According to AM05, CaC4Se4 (I41/amd) (remark: doubtful) has a hole mass (harmonic mean over directions) of 1.177 m_e.
At the EV93 level, Cd₃SbClI₂ (Pm) shows a hole mass (harmonic mean over directions) of 0.290 m_e.
At the HSE06 level, CoNiVSi3 (I212121) (remark: doubtful) shows a hole mass (harmonic mean over directions) of 0.411 m_e.
At the PBEsol level, ordered Cs₀.₅Rb₀.₅HSe (Pm) shows a hole mass (harmonic mean over directions) of 0.828 m_e.
At the AK13 level, PbSi₄C₅ (Imm2) shows a hole mass (harmonic mean over directions) of 0.750 m_e.
According to v2-sregTM, ZnCd2Al2Se6 (P1) has a hole mass (harmonic mean over directions) of 1.203 m_e.
At the optB88-vdW level, WMoS2Se2 (P-6m2) shows a hole mass (harmonic mean over directions) of 0.827 m_e.
At the PBEsol+D3(BJ) level, GaSeI (P2₁/m) (remark: doubtful: it relaxed to a cell whose proportions differ from the given one's by over 8%) shows a hole mass (harmonic mean over directions) of 0.405 m_e, a shear modulus (Hill average) of 13.48 GPa, a Young's modulus (Hill average) of 33.59 GPa and a Poisson's ratio (Hill average) of 0.246.
At the r2SCAN+rVV10 level, GaB₂As₂Sb (P3m1) shows a hole mass (harmonic mean over directions) of 0.179 m_e.
According to LAK, ScZnPO (P4/nmm) has a hole mass (harmonic mean over directions) of 0.446 m_e.
According to SCAN, CdAl₄As₄Te (R3m) has a hole mass (harmonic mean over directions) of 0.368 m_e.
At the LDA level, GaTaO₄ (Cmmm) shows a hole mass (harmonic mean over directions) of 1.695 m_e, a shear modulus (Hill average) of 105.5 GPa, a Young's modulus (Hill average) of 274.2 GPa, a Poisson's ratio (Hill average) of 0.300 and a longitudinal speed of sound in a polycrystal of 6.716 km/s.
According to r2SCAN, YGa₂Cu₃O₆ (C2/m) (remark: doubtful) has a hole mass (harmonic mean over directions) of 2.627 m_e.
At the LAK level, Rb3ScBr6 (R-3) (remark: doubtful) shows a hole mass (harmonic mean over directions) of 4.476 m_e.
At the r2SCAN+D3(BJ) level, CaZn₃S₄ (Amm2) (remark: doubtful) shows a hole mass (harmonic mean over directions) of 0.623 m_e.
At the WC level, Ga5BP6 (Pmm2) shows a hole mass (harmonic mean over directions) of 0.222 m_e.